First-principles data

According to HSE06 band edges on the r2SCAN+rVV10 line-up, a short-circuited TiN(111)/Hf₀.₅Zr₀.₅O₂(001)/TiN(111) capacitor with a polar Pca2_1 film and N-terminated electrodes (10 cation layers, ordered alloy, rock-salt TiN strained to match the film, abrupt interfaces, single domain, polarization referenced to cubic fluorite) (remark: this method missed its lab check; an electrode reconstructed) has an electron barrier height for polarization directed away from the interface of 3.04 eV, an n-type Schottky barrier with polarisation pointing towards the interface of 4.69 eV, an EF − EV at the interface that the polarisation points away from of 2.75 eV and a Schottky barrier for holes ΦBp (P toward the contact) of 1.10 eV.
At the DFT (PBEsol) level, the band of the Hf-N stretch of N bonded to two C and Hf (mixed with the torsion of CH3 bonded to C; one mode per cell) at the reacting site after the step O-H* + Hf(NEt2)4 → O-Hf(NEt2)3* + HNEt2 on α-cristobalite SiO2(101) with 4.9 single silanols per nm² (1.6 nm² cell) (remark: the product may have lower forms) shows a bond length averaged over the stretching bonds of 2.140 Å.
According to HSE06 hybrid DFT, interstitial H near the interface of HfO2/SiO2 on Si(110) (1.8 Å into the amorphous SiO2 from interface 1, the upper (110) face of Si against SiO2, bonded to 1 O at charge +1, bonded to 1 Hf + 1 Si at charge -1) (remark: one site in one model; a metastable level; the H stays a proton, with its electrons on the stack's own atoms; its depth differs with its charge; this method missed its lab check; includes rebonding) has a vertical charge transition level above the Si VBM (charge 0 → -1) of 1.46 eV, an E_relax after vertical transition (0 → -1) of 1.37 eV and a configuration coordinate displacement ΔQ for the 0/-1 transition of 9.0 amu^½ Å.
According to ωB97M-V/SMD//B3LYP-D4, oxidised Sn nitride surface cluster Sn(OH)₃-NHSn(OH)₃, first transition state of aqueous Sn-N bond cleavage by H₃PO₄ (3 further explicit waters, etchant at 1 mol/L, a path on which the metal first binds the new group; at this point: Sn-O forms and H transfer) has a Sn-N Wiberg bond order (bond to the leaving group) of 0.57, a charge of the central Sn in Knizia's intrinsic atomic orbital scheme of 1.95 e, a leaving N atom charge (IAO) of -0.95 e and a WBI(Sn–O, forming) of 0.08.
At the r2SCAN meta-GGA level, an O atom (bonded to 4 In and 1 Ga; 2.86 Å from the defect) at an O vacancy holding one H (charge +1; as H on metal; the missing O was bonded to 4 In; nearest metals In at 2.0 Å, In at 2.2 Å, In at 2.3 Å, In at 2.6 Å and In at 3.6 Å) in amorphous In-Ga oxide (In:Ga = 2:1) (remark: not checked against measurements; a learned potential made the glass; without the cell's charged background, about 0.2 eV higher per unit of positive charge; with the core hole its sign may differ) shows an initial-state O 1s core-level shift (CLS) from the mean O binding energy in the defect-free film of -0.07 eV and an initial-state O 1s core-level binding energy shift relative to the same atom in the defect-free structure of -0.04 eV.
According to HSE06 ΔSCF on r2SCAN geometries, the N-Ta pair (N_O–Ta_Hf) in ordered Hf₀.₅Zr₀.₅O₂ in Pc (polar orthorhombic phase, Hf and Zr in alternate (001) planes, charge +2, on the O site with 2 Hf at 2.04 to 2.13 Å and 1 Zr at 2.17 Å, atom: O with 1 N at 1.55 Å, 1 Ta at 1.97 Å and 1 Zr at 2.23 Å, 1.5 Å from the defect) (remark: such values missed their lab check) has an O 1s core-level shift relative to the same site in the perfect crystal of 2.49 eV and an O 1s core-level shift with respect to the site-averaged pristine bulk value of 2.24 eV.
According to DFT (PBEsol), the band of the O-H stretch of OH bonded to Ga (one mode per cell) at the reacting site before the step O-Si(SiCl3)Cl2* + H2O → O-Si(SiCl3)Cl(OH)* + HCl (earlier: Si2Cl6 binds at O-H and loses Cl as HCl; SiCl3 = trichlorosilyl) on amorphous InGaZnO4 with 6.9 OH per nm² (1.2 nm² cell) (remark: such values missed their lab check in r2SCAN+rVV10; one small patch, and a learned potential made the glass) has a harmonic wavenumber of 3694 cm^-1.
At the RPBE//rev-vdW-DF2 level, the reaction AlH2I* → AlH2* + I* on Al-terminated NiAl(100) (remark: this method puts whole depositions too far uphill) shows a reaction energy relative to isolated adsorbed species, without coadsorbate interactions of -0.43 eV.
At the r2SCAN meta-GGA level, Cr hopping between interstitial positions in ZrN in Fm-3m shows a net Bader charge of the Cr atom in the transition state of 0.23 e, a transition-state chromium magnetic moment of 0 μB, a relaxation volume ΔV_rel at the transition state of 18.3 Å3, a minimum Cr-N distance at the transition state of 1.87 Å and a minimum Cr-Zr distance at the transition state of 2.02 Å.
At the ωB97M-V/SMD//B3LYP-D4 level, the H₂O₂-induced oxidation in water of the In–As linkage in an In(OH)₂(H₂O)–AsH₂ cluster representing InAs (etchant 1 mol dm⁻³, 1 additional explicit solvent water, stepwise oxidation) (remark: this method missed its lab check; probably too high, as this functional overestimates saddles with a long O-O bond; the metal has fewer neighbors than in many solids, so may react far more easily than its film; the metal may hold too few waters; ωB97M-V's barriers on metals are below measured ones) shows a Gibbs free energy of activation ΔG‡ at 25 °C for the greatest climb from the reactants or any previously reached minimum of 120.3 kJ mol⁻¹ and a log10 of the Eyring rate constant per bond (s⁻¹) at 25 °C and 1 M etchant of -8.3.
According to LAK with a full core hole on r2SCAN geometries, an O atom (neighbours Zn at 2.01 Å (which has 4 O), In at 2.14 Å (5 O), In at 2.14 Å (5 O), In at 2.37 Å (5 O)) in amorphous In-Ga-Zn oxide (In:Ga:Zn = 2:1:3) (defect-free, quenched sample 2, 1 eV broadening, energy scale calibrated to ZnO's measured peak) (remark: not checked against measurements; a learned potential made the glass) has an O K-edge absorption cross section at the 1st of 3 peaks of 1.13 Mb, a σ_abs at O K-edge peak 2 of 3 of 0.73 Mb and an oxygen K-edge X-ray absorption cross section at peak 3 of 3 of 0.72 Mb.
According to RPBE//rev-vdW-DF2, the H-transfer step from adsorbed CH₃CNH to the Pt(111) surface, CH₃CNH* → CH₂CNH* + H* (remark: not checked against measurements) has a reaction energy relative to isolated adsorbed species, without coadsorbate interactions of 0.84 eV.
According to PBEsol ΔSCF on r2SCAN+rVV10 geometries, a C atom (in C6H16HfN2; bonded to 2 H, N and C; one of 2 alike) of the adsorbed product of the step O-H* + O-Hf(NEtMe)3* → (O)2Hf(NEtMe)2* + HNEtMe (earlier: Hf(NEtMe)4 binds at O-H and loses NEtMe as HNEtMe) on amorphous HfO₂ surface with OH at an areal density of 6.7 nm⁻² (adsorption density 0.84 nm⁻²) (remark: not checked against measurements; one small patch, and a learned potential made the glass; the product may have lower forms) has an EB(C 1s) − EB(C 1s of C bonded to 2 H, N and C in gas-phase Hf(NEtMe)4) of -0.74 eV.
At the HISS level, a native Si interstitial (Siᵢ) in Si (overall spin moment 0 μB when the defect charge is 0, 1 μB when it is -1) (remark: such values missed their lab check) shows a reorganization energy in charge state 0, from the optimized geometry of charge state -1 of 0.07 eV, a mean number of phonons emitted (Huang–Rhys factor) on relaxing in charge state 0 from the charge -1 geometry of 2.8, an accepting-mode phonon energy ħΩ for charge state 0, along the 0/-1 configuration coordinate of 24 meV, a reorganization energy in charge state -1, from the optimized geometry of charge state 0 of 0.06 eV, a mean number of phonons emitted (Huang–Rhys factor) on relaxing in charge state -1 from the charge 0 geometry of 2.7 and an accepting-mode phonon energy ħΩ for charge state -1, along the 0/-1 configuration coordinate of 23 meV.
According to rev-vdW-DF2 on r2SCAN+rVV10 geometries, one He atom in WO₃ in the amorphous state (single-cell bottleneck, center-to-nearest-atom distance 3.65 Å in the pristine glass, closest approach 3.64 Å between He and O) (remark: not checked against measurements; a learned potential made the glass; its cells are open ones, with large voids; the top is approximate, as no saddle converged) has an overall permeation barrier along the optimal minimum-energy path (MEP) through the glass, referenced to the isolated gas species of -0.02 eV.
According to HSE06 on r2SCAN geometries, an O atom (of a hydroxyl; neighbours Zn at 1.99 Å (which has 4 O), Zn at 2.00 Å (5 O), Zn at 2.07 Å (5 O); H at 1.008 Å; 1.01 Å from the defect) at interstitial H (charge +1; as a hydroxyl; nearest metals Zn at 2.4 Å, Zn at 2.5 Å, Zn at 2.5 Å, Zn at 2.6 Å and Zn at 2.8 Å) in amorphous gallium zinc oxide with an atomic Ga:Zn ratio of 1:5 (remark: such values missed their lab check; a learned potential made the glass; includes a lasting rearrangement of the glass) has a ¹⁷O QCC (C_Q) of -3.91 MHz and an electric field gradient asymmetry parameter of 0.35.